DFT results

Crystal; Symmetry; System; Method; Remark; Result
Ni3AuIn2; P-6m2; neutral Au-on-In antisite (9-fold site), 36-atom cell; HSE06; -; density of states within about 0.4 eV of the Fermi level 0.460 states/eV per atom
Lu2CCl2; R-3m; free-standing 2D crystal, N = 2 layers; r2SCAN; -; hole mass (harmonic mean over directions) 0.783 m_e
In3TiZr4; I4/mmm; -; PBEsol; -; formation energy -0.31 eV/atom
ZnHgCd2Te4; Pm; Cu_Hg defect, substitution level 1/4; r2SCAN; -; "lattice constant a 7.426 Å; lattice constant b 4.489 Å; lattice constant c 7.860 Å; mean distance from the doped site to its 4 nearest neighbours 2.589 Å; change in volume per atom -2.328 %"
Cu4Sr2GeAs3; P-4m2; neutral As_i defect, pure-element reservoirs, 30-atom supercell; MS-B86bl; doubtful: it includes the strain energy of another functional's geometry; formation energy 3.01 eV
Co3Fe4; -; (001)-cut slab, thickness ≈ 10 Å, indexed as {100} in the underlying cubic cell, Cr substituted for the outermost Fe; WC; -; net magnetic moment 2.31 μB/atom
Pb2Cs2I3Br3; Pmc2_1; -; r2SCAN; -; mean electron effective mass 0.67 m_e
Ag3AsS4; I-42m; (100) surface, 5.6 Å film; HSE06; -; electron affinity 3.85 eV
SnGeTe2; Pmc2_1; free-standing 2D crystal, N = 2 layers; MGGAC; doubtful: the cells may differ in a second way, such as a distortion that only some of them made, so their differences needn't come from the stated change; electron affinity 3.29 eV
Al3Pd; Pnma; (100) face, d_slab = 16.8 Å; LDA; doubtful: it includes the strain energy of another functional's geometry; surface energy 1.74 J/m2
Ru3PtNi3Ge4; P3m1; neutral O interstitial, 33-atom cell; HSE12s; -; density of states within about 0.4 eV of the Fermi level 0.409 states/eV per atom
Ni5CoFe2; Cmmm; -; r2SCAN; -; "Poisson's ratio (Hill average) 0.281; longitudinal speed of sound in a polycrystal 6.346 km/s; transverse speed of sound in a polycrystal 3.504 km/s; elastic Debye temperature 525.0 K"
MoTaC2; P-6; neutral V_Ta defect (site 2 of 3), 36-atom simulation cell; optB88-vdW; -; density of states within about 0.4 eV of the Fermi level 0.393 states/eV per atom
GaCo3Ge2; P6/mmm; neutral O_i defect, 36-atom simulation cell; LDA; -; "density of states within about 0.4 eV of the Fermi level 0.853 states/eV per atom; largest spin moment on one atom 0.355 μB"
AgV4Te8; I-4m2; -; PBEsol+DMFT; -; "largest lasting moment of a d shell in the paramagnet 1.630 μB; largest instantaneous moment of a d shell 2.387 μB"
Hf3ZrPd4Ge4; Cm; -; HSE06; doubtful: it includes the strain energy of another functional's geometry; formation energy -0.92 eV/atom